Compound, System, Method, Remark, Result
antipolar Pbca phase of ZrO2 with 37.5% Sn substitution on the cation sublattice, "stress-free, one quasi-random Zr20Sn12O64 cell", DFT-LDA, not checked against measurements; the monoclinic phase is strongly distorted, energy above the monoclinic phase 27.3 meV per formula unit
"Mg-doped Cu(111) (one substitutional dopant, site 2.1 Å below the surface)", -, RPBE on rescaled rev-vdW-DF2 geometries, the same calculation in rev-vdW-DF2 missed its lab check on pure metals, "substitution energy of Mg for Cu relative to bulk Mg and bulk Cu -0.13 eV; seg. energy (ref. like site at depth 4.1 Å, negative favors this site) -0.03 eV"
amorphous Ga-Zn oxide (Ga:Zn = 1:1), "O atom (neighbours Ga at 1.90 Å (which has 4 O), Zn at 1.95 Å (3 O), Zn at 2.03 Å (4 O), Zn at 2.14 Å (4 O); 3.86 Å from the defect) at an O vacancy holding one H (charge 0; as H on metal; the missing O was bonded to 2 Ga and 1 Zn; nearest metals Ga at 1.6 Å, Ga at 1.9 Å, Zn at 2.5 Å, Zn at 3.0 Å and Zn at 3.3 Å)", HSE06 on r²SCAN geometries, not checked against measurements; a learned potential made the glass; this form is never the stable one in HSE06, A_iso(¹⁷O) -26.0 MHz; principal ¹⁷O hyperfine coupling constant of smallest magnitude -17.9 MHz; principal ¹⁷O HFCC (middle in magnitude) -18.0 MHz; ¹⁷O hyperfine principal value (largest in magnitude) -42.1 MHz
gaseous MoO(Me-amd), "name: (N,N'-dimethylacetamidinato)oxomolybdenum", ωB97M-V without VV10//ωB97X-D3(BJ), not checked against measurements, static electronic polarizability (α_xx + α_yy + α_zz)/3 17.0 Å³
BOC(CF3)(CHC(CF3)(O))* → hfac* + B* on the Ir(111) surface, hfac: hexafluoroacetylacetonate, harmonic transition-state theory on rev-vdW-DF2, "this method missed its lab check on barriers; the barrier may be too low, as DFT didn't follow the whole path; a much lower path may exist", log10 k_fwd (s⁻¹) at 200 °C -4.0; log10 k_fwd (s⁻¹) at 300 °C -0.9; log10 k_fwd (s⁻¹) at 400 °C 1.3; log10 of the reverse reaction rate per site in s⁻¹ at unit coverages and 300 °C 7.2
gaseous ZnCl(NEtMe), name: chloro(ethylmethylamido)zinc, ωB97M-V without VV10//ωB97X-D3(BJ), -, total dipole moment 2.41 D
aqueous cleavage of the Hf-N bond of Hf(NH2)3-NHHf(NH2)3 (a cluster model of a nitrogen-rich nitride of Hf) by F⁻, "3 further explicit waters, etchant at 1 mol/L, an alternative to the lowest path found, a path on which the metal first binds the new group", ωB97M-V/C-PCM//B3LYP-D4, "this method missed its lab check; the metal has fewer neighbors than in many solids, so may react far more easily than its film; the metal may hold too few waters; ωB97M-V's barriers on metals are below measured ones; forms with a further bridge, which can be much lower, were left out", Δ‡G at 25 °C (greatest increase from the reactants or any preceding local minimum) 22.7 kJ/mol
gallium phosphide, "Mg interstitial, charge +2, no free-carrier scattering, 1e20 defects/cm³", r²SCAN + T-matrix and Boltzmann transport, this method missed its lab check on dopants that give free carriers; the defect's scattering is probably a little low, κ_lat at 300 K with defect-induced IFC changes alone (defect mass set to zero) 64.1 W/m·K
SiClF2 on Ru/Si-terminated RuSi(110) (CsCl prototype), -, rev-vdW-DF2, this method missed its lab check, "E_f (vs. HF(g), SiH4(g), HCl(g), H2(g)) -4.67 eV"
silicon, "Ge on a lattice site next to interstitial Si, charge -1, spin 1/2, about Cs symmetry, nucleus: Si with 4 Si at 2.35 to 2.37 Å, 5.24 Å from the atom with the most spin, mean of 2 alike", PBEsol on HSE06 geometries, probably depends on the cell's size; sensitive to the k-mesh, integrated spin magnetization in the atom's Voronoi volume 0.016 electrons
amorphous InGaZnO4 (a-InGaZnO4), "O atom (neighbours Zn at 1.89 Å (which has 4 O), Ga at 1.97 Å (6 O), In at 2.19 Å (6 O), In at 2.34 Å (7 O); 2.52 Å from the defect) at interstitial H (charge 0; as H on metal; nearest metals Zn at 1.8 Å, Zn at 2.3 Å, In at 3.2 Å, Ga at 3.2 Å and In at 3.3 Å)", r2SCAN meta-GGA, a learned potential made the glass; the structure isn't a minimum in HSE06; this form is never the stable one in HSE06, atomic s spin population ρ_s in the PAW sphere 0.004 electrons; on-site p spin magnetisation within the PAW radius 0.100 electrons
reaction Al(C2H5)(EtCp)* → Al(C2H5)* + (EtCp)* on Al/Co-terminated CoAl(110), -, rev-vdW-DF2, the saddle has no imaginary mode on a rigid slab, TS Al···C distance (bond cleavage) 3.11 Å; net atomic Bader charges summed over the adsorbate in the transition state -0.10 e; zero-point vibrational energy correction to the forward reaction barrier 0.00 eV